| crystal | symmetry | functional | remark | energy of mixing from Ge2As2O and Ti2As2O in the Cmc21 structure [meV/atom] |
|---|---|---|---|---|
| triclinic TiGe₃As₄O₂ | P1 | MACE-MPA-0 (machine-learned potential) | doubtful: the cell and its end members may not have kept one structure | 39.25 |
| triclinic Ti₃GeAs₄O₂ | P1 | DFT (PBE) | doubtful: the cell and its end members may not have kept one structure | 91.32 |